Calculated properties

| Formula | Symmetry | System | Method | Remark | Result |
|---|---|---|---|---|---|
| Mo(OH)* → Mo* + OH* on the Mo(321) surface | - | - | rev-vdW-DF2 | this method puts whole depositions too far uphill | ΔE_rxn (species adsorbed separately) -0.21 eV |
| anatase TiO2 | I41/amd | Cu on Ti's site, charge +2, spin 5/2, about Cs symmetry, nucleus: Ti with 6 O at 1.83 to 2.32 Å, 3.33 Å from the atom with the most spin | HSE06 | not checked against measurements; a lower, rearranged state exists | C_Q(⁴⁷Ti) 41.1 MHz; η_Q 0.57 |
| hydroxylated m-ZrO2(-111) with 4.5 bridging OH/nm² | - | dicarbonyl(cyclopentadienyl)(ethyl)ruthenium adsorbed, 1.33 nm² cell | transition-state theory on optB88-vdW//r2SCAN+rVV10 | not checked against measurements | Arrhenius activation energy of molecular desorption at 250 °C 0.83 eV; log10(k_des/s⁻¹) for molecular desorption at 150 °C 8.8; log10(k_des/s⁻¹) for molecular desorption at 250 °C 10.7; log10(k_des/s⁻¹) for molecular desorption at 350 °C 11.9; log10(k_des/s⁻¹) for molecular desorption at 450 °C 12.8 |
| polar orthorhombic (Pca21) HfO2 with Ce on 25% of the cation sites | - | stress-free, one quasi-random Hf24Ce8O64 cell | HSE06 | not checked against measurements | VRH bulk modulus 209 GPa; Hill average of the shear modulus, μ_H 96 GPa |
| interface-adjacent O vacancy for o-Hf0.5Zr0.5O2(100) on a-SiO2 | - | 0.4 Å into the orthorhombic Hf0.5Zr0.5O2 from interface 2, at a site bonded to 1 Hf + 1 Zr | HSE06 | one site in one model; this method missed its lab check | effective correlation energy U for defect charge q = +1 -0.14 eV |
| amorphous In-Ga-Zn oxide (In:Ga:Zn = 1:2:1) | - | O atom (bonded to 1 In, 1 Ga and 1 Zn; 2.52 Å from the defect) at an O vacancy holding one H (charge +1; as H on metal; the missing O was bonded to 1 In and 2 Ga; nearest metals Ga at 1.9 Å, In at 2.0 Å, Ga at 2.9 Å, In at 3.1 Å and Zn at 3.3 Å) | r²SCAN | such values missed their lab check; a learned potential made the glass; includes a lasting rearrangement of the glass | ¹⁷O C_Q 5.84 MHz; asymmetry parameter η of the electric field gradient tensor 0.21 |
| elementary step SiCl3N(CH3)2(ad) → N(CH3)2(ad) + SiCl3(ad) on TiSi(210) terminated by Si atoms (axis order b < c < a) | - | - | optB88-vdW//rev-vdW-DF2 | the same calculation in rev-vdW-DF2 missed its lab check; only an estimate, as no saddle converged | forward barrier E_a,fwd, referenced to the adsorbed reactant 0.98 eV; transition-state energy relative to the gas-phase reactant -0.03 eV |
| gas-phase dissociation InH2(NHtBu) → InH(NHtBu) + H | - | - | ωB97M-V//ωB97X-D3(BJ) | not checked against measurements | BDE(0 K) 3.09 eV |
| gas-phase reaction WF6 + Si(NH2)(OSiH3)3 → W(NHSi(OSiH3)3)F5 + HF | - | second reactant: a molecular model of an amino group on oxide; surface modeled: silicon oxynitride | transition-state theory with Eckart tunneling on ωB97M-V//ωB97X-D3(BJ) | not checked against measurements | high-pressure-limit log₁₀(reaction efficiency per collision) at 100 °C -19.3; high-pressure-limit log₁₀(reaction efficiency per collision) at 200 °C -16.7; high-pressure-limit log₁₀(reaction efficiency per collision) at 300 °C -15.0; high-pressure-limit log₁₀(reaction efficiency per collision) at 400 °C -13.8 |
| 2H-AlN | - | Si_Al-O_N pair, in its lowest form at each charge | HSE06 | not checked against measurements | (0/-1) charge transition level above the VBM at -1.5% hydrostatic volume change 5.585 eV; (0/-1) charge transition level above the VBM at -2% biaxial strain in the (001) plane 5.653 eV; (0/-1) charge transition level above the VBM at -1% strain under uniaxial stress along [100], most favorable defect orientation 5.610 eV |
| a-In–Ga–Zn–O with cation ratio In:Ga:Zn = 5:1:6 | - | In atom (with a share of the trapped electrons; neighbours O at 2.12, 2.14 and 2.25 Å; nearest metal In at 2.98 Å; 2.99 Å from the defect) at an O vacancy holding one H (charge -1; as H on metal; the missing O was bonded to 1 In, 1 Ga and 1 Zn; nearest metals Ga at 1.8 Å, Zn at 2.1 Å, In at 2.7 Å, In at 3.0 Å and Zn at 3.0 Å) | HSE06 on r2SCAN geometries | such values missed their lab check, which had only other elements; a learned potential made the glass; it may ionize in a larger cell; metals trap two of the electrons, and in HSE06 such forms are almost never as stable as charge +1; includes a lasting rearrangement of the glass | quadrupole coupling constant C_Q of ¹¹⁵In 255 MHz; asymmetry parameter η of the electric field gradient tensor 0.42 |
| formation of H2O and GeF2(OH)(SiH3) from H2O2 and GeHF2(SiH3) in aqueous solution | - | undissociated molecules at 1 mol/L in pure water, no explicit solvent | ωB97M-V/C-PCM//B3LYP-D4 | checked against only a few measurements | Δ_rG(25 °C) -379.2 kJ/mol |
| adatom of ruthenium on the Os2Al3-type Ru2Al3(110) surface terminated by both Al and Ru atoms | - | ideal cut | r²SCAN | not checked against measurements; its lowest form is Ru on Al's site plus Al adatom; uses lower magnetic states in which it wasn't relaxed; this ideal face wouldn't be stable in equilibrium | effective formation energy with chemical potentials set by the stoichiometric bulk crystal at 300 °C 1.61 eV |
| aqueous cleavage of the Si-O bond of Si(OH)2-O in the ring Si(OH)2O(Si(OH)2O)2 (a cluster model of strained SiO2) by HF2⁻ | - | 3 further explicit waters, etchant at 1 mol/L, associative path | PBE0-D3(BJ)/SMD//B3LYP-D4 | this method missed its lab check | free energy of activation ΔG_act (25 °C, max. rise from reactants or any prior minimum) 53.9 kJ/mol; lg(k/s⁻¹) per bond from Eyring theory at 25 °C and c(etchant) = 1 mol/L 3.4 |
| HfO4Zr | No. 2 | H_O, an ordered alloy, on the 2i site with 1 Hf + 2 Zr + 1 O neighbours at a mean 2.20 Å | r²SCAN | - | Bader charge on H for defect charge state q = +1 -0.63 e; Bader charge on H for defect charge state q = -1 -0.73 e |
| the gas-phase dissociation HfCl2I⁺ → HfClI + Cl⁺ | - | - | ωB97M-V//ωB97X-D3(BJ) | not checked against measurements; spin-contaminated | dissociation energy D_0 10.41 eV |